First-principles data

CoNi (R-3m), (10-10) surface, 3.5 Å film by GGA-PBEsol → surface energy 2.76 J/m2